Simulation summary

Within ωB97M-V/SMD//B3LYP-D4 with no outer waters, the uncharged aqueous species [Zr(C₂H₄NO₂)(OH)₃(H₂O)] (distorted octahedral, singlet, ligand bound by 1 O on N and 1 carbonyl O, protonated at amide N; ligand, in any protonation state: acetohydroxamate) is found to have an intrinsic atomic orbital charge on Zr of 1.70 e, an intrinsic atomic orbital charge on the acetohydroxamate ligand of -0.41 e, a mean intrinsic atomic orbital charge per hydroxide ligand of -0.48 e, an intrinsic atomic orbital charge on the water ligand of 0.15 e and an intrinsic atomic orbital charge on the most positive H of 0.432 e.
An O atom (bonded to 3 In and 1 Zn; to 3 In without the defect; 3.34 Å from the defect) at an O vacancy (charge 0; the missing O was bonded to 4 In; nearest metals In at 1.5 Å, In at 2.1 Å, In at 2.2 Å, In at 2.6 Å and Zn at 3.7 Å) in In-Ga-Zn oxide (amorphous, 5:1:6 metal atomic ratio) was studied in HSE06 on r2SCAN geometries (remark: such values missed their lab check; a learned potential made the glass; the sign means little, as η is near 1), where its quadrupole coupling C_Q of ¹⁷O equals 2.89 MHz.
Within r2SCAN+rVV10, a free-standing (0001)-cut membrane of corundum-structured Al₂O₃ (R-3c) comprising 8 cationic layers (4.8 × 4.8 × 13.0 Å cell setting, each surface with 1 × (2 N in place of 3 O) per 20 Å² cell) (remark: not checked against measurements; it may have no barrier to the lower form; only metastable) is found to have a surface stress along the cell's 4.75 Å edge (positive if tensile) of -9.41 N/m, a surface stress perpendicular to the cell's 4.75 Å edge (positive if tensile) of -7.18 N/m and a magnitude of the shear surface stress along the cell's 4.75 Å edge of 1.80 N/m.
Within HSE06, H_i in a-In-Ga-Zn-O (In:Ga:Zn = 1:2:1) (mean over 3 sites with 2 In around the hydroxyl's O) (remark: a learned potential made the glass; not checked against measurements) is found to have a lowest single-hop barrier (charge +1, the proton moves to another O) of 1.14 eV.
RuO adsorbed on the Ru (0001) facet was studied in optB88-vdW//rev-vdW-DF2 (remark: the same calculation in rev-vdW-DF2 missed its lab check), where its formation energy (against Ru(s), H2O(g) and H2(g)) equals 1.08 eV.
an isolated Zr⁰–Sb⁰ atom pair (state: lowest found, ratio: interaction energy / unscreened nuclear repulsion energy) was studied in scalar-relativistic r2SCAN (remark: not checked against measurements; r2SCAN's free Zr atom has a configuration that isn't the lowest in CCSD(T)), where its screening function (1.1 Å apart) equals 0.00612, its screening function (1.2 Å apart) equals 0.00453, its screening function (1.3 Å apart) equals 0.00331, its screening function (1.4 Å apart) equals 0.00240, its screening function (1.5 Å apart) equals 0.00173 and its screening function (1.6 Å apart) equals 0.00124.
Within rev-vdW-DF2, the reaction AlH2(EtCp)* → AlH(EtCp)* + H* on Al-terminated RuAl(100) (remark: this method puts whole depositions too far uphill) is found to have a reaction energy (each species adsorbed separately) of 0.77 eV.
Within HSE06 on r2SCAN geometries, an O atom (neighbours Ga at 1.82 Å (which has 4 O), Ga at 1.90 Å (4 O), Ga at 1.92 Å (5 O); 2.94 Å from the defect) at an O vacancy (charge +1; the missing O was bonded to 3 Ga; nearest metals Ga at 1.7 Å, Ga at 1.7 Å, Ga at 1.8 Å, Ga at 3.7 Å and Ga at 3.7 Å) in Ga₂O₃ in the amorphous phase (remark: not checked against measurements; a learned potential made the glass; this form is never the stable one in HSE06) is found to have an isotropic ¹⁷O hyperfine coupling of -71.0 MHz, a principal ¹⁷O hyperfine value (smallest in size) of -57.0 MHz, a principal ¹⁷O hyperfine value (middle in size) of -58.0 MHz and a principal ¹⁷O hyperfine value (largest in size) of -99.0 MHz.
Fe substituting for Al at the (111) antiphase boundary in scandium trialuminide (Pm-3m) (rigid-body shift (1/2)[1-10]) was studied in r2SCAN, where its magnetic moment of Fe (on the site nearest the fault plane) equals 2.60 μB and its magnetic moment of Fe (far from the fault) equals 2.51 μB.
Within ωB97M-V/SMD//B3LYP-D4 with 12 explicit outer waters plus a DLPNO-CCSD(T) correction found without them, the coupled transfer of 2 e⁻ and 2 H⁺ to the [SnF₂(OH)₃(H₂O)]⁻ anion in water to form [SnF₂(OH)]⁻ plus 3 H₂O (remark: the method's mean absolute error on like measurements is 0.09 V) is found to have a standard reduction potential vs SHE of 0.08 V.
Within RPBE on rescaled PBEsol geometries, cobalt metal (P6₃/mmc) (remark: not checked against measurements) is found to have a bulk ballistic conductance per area at 300 K (along [10-10]) of 1.04 ×10¹⁵ S/m².
The 12 non-hydroxyl O atoms (those within 4 Å of the defect) at interstitial H (charge -1; as a hydroxyl; nearest metals Zn at 2.7 Å, In at 2.7 Å, In at 2.8 Å, Zn at 2.8 Å and In at 3.0 Å) in amorphous In-Zn oxide (In:Zn = 1:1) was studied in r2SCAN (remark: not checked against measurements; a learned potential made the glass; it may ionize in a larger cell; metals trap two of the electrons, and in HSE06 such forms are almost never as stable as charge +1; includes a lasting rearrangement of the glass; without the cell's charged background, about 0.2 eV higher per unit of positive charge), where its mean initial-state O 1s binding-energy shift (relative to the same atoms without the defect) equals 0.12 eV.
CsCl-type LiAg (at the r2SCAN equilibrium geometry) was studied in r2SCAN, where its mean Fermi velocity equals 11.9 ×10⁵ m/s.
The reaction O-H* + SiH3Me → O-SiH2Me* + H2 (first ligand exchange) on amorphous SiO2 with 4.1 OH per nm² (1.45 nm² cell) was studied in transition-state theory on rev-vdW-DF2//r2SCAN+rVV10 (remark: r2SCAN+rVV10 missed its lab check on barriers; one patch of a glass that a learned potential made), where its log10 of the rate constant of crossing the barrier in s⁻¹ (from the adsorbed state, 300 °C) equals -0.6 and its log10 of the rate constant of crossing the barrier in s⁻¹ (from the adsorbed state, 400 °C) equals 1.1.
HBr attack on an InCl₂(H₂O)-AsH₂ cluster representing InAs with In–As bond rupture in aqueous medium (with 3 extra waters treated explicitly, 1 mol L⁻¹ preassembled etchant, metal first coordinates the incoming group) was studied in ωB97M-V/SMD//B3LYP-D4 (remark: this method missed its lab check; the metal has fewer neighbors than in many solids, so may react far more easily than its film; the metal may hold too few waters; ωB97M-V's barriers on metals are below measured ones), where its gas-phase electronic part of the Gibbs energy barrier at 25 °C equals 61.3 kJ/mol, its continuum solvation part of the Gibbs energy barrier at 25 °C equals -0.1 kJ/mol, its zero-point part of the Gibbs energy barrier at 25 °C equals -11.7 kJ/mol, its thermal enthalpy part of the Gibbs energy barrier at 25 °C equals -1.4 kJ/mol and its entropic (-TΔS) part of the Gibbs energy barrier at 25 °C equals 2.6 kJ/mol.
Within HSE06, silicon substituted for molybdenum in a stack of amorphous Al2O3 sandwiched between Mo(110) electrodes with 6.2 extra oxygen atoms per square nanometer (in the electrode's outer plane at interface 1, at a site bonded to 6 Mo + 3 O, 8.9×10¹³ per cm²) (remark: one site in one model) is found to have a Bader charge of the Si atom of -0.28 e.
Within transition-state theory on CCSD(T)//PBE0-D3(BJ) with Lindemann falloff, the gas-phase reaction SiHCl3 → SiCl2 + HCl (remark: the same calculation in ωB97M-V missed its lab check on main-group rates) is found to have a log10 of the rate constant in s⁻¹ (300 °C, in 100 Pa of N2) of -12.8.
an isolated Sc⁰–Ir⁰ atom pair (lowest unrestricted SCF solution located) was studied in scalar-relativistic r2SCAN, where its expectation value of S² (0.3 Å apart) equals 6.01, its expectation value of S² (0.35 Å apart) equals 2.01, its expectation value of S² (0.4 Å apart) equals 2.01, its expectation value of S² (0.45 Å apart) equals 2.02, its expectation value of S² (0.5 Å apart) equals 2.01 and its expectation value of S² (0.6 Å apart) equals 2.00.
an extra Ti atom on the surface of free-standing puckered monolayer SnS was studied in HSE06 (remark: the same atoms are lower as another defect; depends on the cell's size; not checked against measurements), where its formation energy when neutral (from hcp Ti) equals 1.55 eV.
Within scalar-relativistic LDA, an isolated pair of neutral Ti and Cs atoms (lowest electronic state found, head-on collision, by centre-of-mass energy) (remark: not checked against measurements) is found to have a distance of closest approach (at 1 eV) of 2.125 Å, a distance of closest approach (at 3 eV) of 1.964 Å, a distance of closest approach (at 10 eV) of 1.720 Å, a distance of closest approach (at 30 eV) of 1.454 Å, a distance of closest approach (at 100 eV) of 1.142 Å and a distance of closest approach (at 300 eV) of 0.872 Å.
A Ti atom (bonded to 5 N at 2.07 to 2.20 Å and 1 O at 2.18 Å; in the electrode's outer plane) in a stack of monoclinic ZrO₂(010) sandwiched between TiN(001) electrodes was studied in LAK ΔSCF on r2SCAN geometries (remark: atoms' shifts narrowly missed their lab check; one small model of the interface; the stack has a lower, rebuilt form; the stack's own moments are left out), where its core-level Ti 2p3/2 binding energy (from the Fermi level, calibrated to one measured line) equals 455.22 eV and its core-level Ti 2p binding-energy shift (relative to the mean line inside the electrode) equals 0.23 eV.
an antipolar Pbca Hf₀.₅Zr₀.₅O₂ (201) slab in vacuum (8 cation layers) (indices defined for lattice constants 10.0, 5.2, 5.1 Å, hafnium and zirconium occupying alternate planes, nothing adsorbed) was studied in r2SCAN+rVV10 (remark: not checked against measurements; the k-mesh can miss a band edge), where its electron affinity (from the bulk band edge, mean of both faces) equals 2.01 eV.
Within HSE06 on r2SCAN geometries, an O atom (bonded to 2 In and 1 Ga at 1.80 to 2.16 Å) in amorphous In-Ga-Zn oxide (In:Ga:Zn = 10:1:1) (defect-free, quenched sample 4) (remark: such values missed their lab check; a learned potential made the glass) is found to have a quadrupole coupling C_Q of ¹⁷O of 5.05 MHz.
an isolated H⁰–Sb⁰ atom pair (lowest electronic state found, relative to the separated-atom limit) was studied in scalar-relativistic CCSD(T) (remark: not checked against measurements), where its interaction energy (0.05 Å apart) equals 9520.7 eV, its interaction energy (0.07 Å apart) equals 5943.1 eV, its interaction energy (0.1 Å apart) equals 3451.0 eV, its interaction energy (0.125 Å apart) equals 2385.8 eV, its interaction energy (0.15 Å apart) equals 1740.0 eV and its interaction energy (0.2 Å apart) equals 1037.7 eV.